DFT results

Formula	Symmetry	Theory	ΔEf [eV per atom]
triclinic CaZrGeO5	P-1, No. 2	LDA	-3.06